Computed values

reaction Ru(Me-amd)2(CO)2* → Ru(Me-amd)2(CO)* + CO* on Ru(10-15) precovered with 10.6 B per nm², 1.69 nm² cell, Me-amd: N,N'-dimethylacetamidinate
functional: rev-vdW-DF2
remark: the barrier may be far too high, as the path may not begin at the reactant's lowest pose; the saddle has no imaginary mode on a rigid slab; the surface itself rearranges; the search may have missed a lower arrangement of the layer
Ru-C distance in the transition state (breaking bond): 2.62 Å
net Bader charge on the adsorbate in the transition state: -0.66 e
zero-point correction to the forward barrier: -0.03 eV

the reaction Ru(chd)(CO)3* → Ru(chd)(CO)2* + CO* on Al-terminated RuAl(100) precovered with 16.1 H per nm², 1.61 nm² cell, chd: 1,3-cyclohexadiene
functional: rev-vdW-DF2
remark: the saddle has no imaginary mode on a rigid slab; the saddle is mainly another motion than the bond's breaking
Ru-C distance in the transition state (breaking bond): 3.35 Å
net Bader charge on the adsorbate in the transition state: -2.95 e
zero-point correction to the forward barrier: -0.05 eV